Simulation summary

PBE+D3 predicts that B4N3P (R-3m) (remark: doubtful) has a hole conductivity effective mass (directional harmonic mean) of 1.039 m_e. r2SCAN gives the Zn5S3SeTe(010) surface (Imm2) (7.9 Å thick film) a surface formation energy of 0.4 J m-2. PBE predicts that InGaNAs (P3m1) has a DOS within ~0.2 eV of EF of 0.308 states/eV per atom. r²SCAN+D3(BJ)-ATM gives Al replacing Si (site 2 of 6) in Si3CGe2 (Cm) (1 out of 18) a DOS within ~0.4 eV of EF of 0.063 states/eV per atom. PBEsol gives the K2NiF4-type Ba2ZrO4(001) surface (6.7 Å thick film) a valence band maximum below the vacuum level of 3.8 eV. PET-OMat-S (machine-learned potential) predicts that NbTaV2Se8 (P-1) has a V/N of 21 Å³/atom. PBEsol gives Li2Si (R-3m) a formation enthalpy of -0.2 eV atom⁻¹. PW91 predicts that TiSiN2O (Cc) (remark: doubtful) has a hole conductivity effective mass (directional harmonic mean) of 2.123 m_e.